First-principles data

a-InGaZnO$_4$ (low density, 4.75 g/cc), O atom (bonded to 1 In and 2 Ga; 3.15 Å from the defect) at an O vacancy holding two H (charge +2; as one H on metal and a hydroxyl; the missing O was bonded to 1 In, 1 Ga and 1 Zn; nearest metals Ga at 1.8 Å, In at 2.1 Å, Zn at 2.6 Å, Ga at 3.1 Å and Zn at 3.8 Å)
functional: r2SCAN
remark: not checked against measurements; a learned potential made the glass; without the cell's charged background, about 0.2 eV higher per unit of positive charge; with the core hole its sign may differ
initial-state O 1s binding-energy shift (relative to its element's mean in the defect-free film): -0.05 eV
initial-state O 1s binding-energy shift (relative to the same atom without the defect): 0.08 eV